[r2SCAN+U] BaEr2CoO5 (Immm, orthorhombic) (remark: 4f moments left out): largest atom-resolved magnetic moment = 2.44 μ_B, spontaneous magnetization = 0.00 T, energy change from FM to the most stable non-FM ordering = -62 meV per magnetic atom